Calculations on rhombohedral cadmium chloride (0001) contacted by NaCl-type lanthanum bismuthide (100) with r2SCAN+rVV10 with HSE06 band edges (remark: this method failed a lab check: a barrier's change between two metals on one substrate) yield a φ_Bn of 0.0796 eV and a φ_Bp of 4.78 eV.
With r2SCAN+rVV10, we obtain for rock-salt magnesium oxide (100) covered by tetragonal Ti5Si4(001) a closest atomic contact across the interface of 1.97 Å and an interface dipole barrier of 1.35 eV.
Calculations on cubic strontium zirconate (110) covered by orthorhombic phosphorus pentoxide (100) with r2SCAN+rVV10 with HSE06 band edges yield a valence band offset of the film with respect to the substrate of -2.39 eV and a conduction band offset of the film with respect to the substrate of 0.373 eV.
Calculations on hexagonal scandium oxysulfide (0001) covered by rock-salt magnesium oxide (100) with r2SCAN+rVV10 yield an ideal work of separation (W_sep) of 1.02 J/m², a closest atomic contact across the interface of 2.09 Å and an interface dipole barrier of -0.794 eV.